Simulation summary

InAlO [P1] was studied in r²SCAN, where its E_f equals -1.78 eV atom⁻¹.
Within the RPA on formation and cohesion (on r²SCAN's orbitals), Mg3SeO6 [R-3] is found to have a formation energy from exact exchange plus RPA correlation (EXX+RPA) of -2.20 eV atom⁻¹ and a RPA cohesive energy of 4.32 eV atom⁻¹.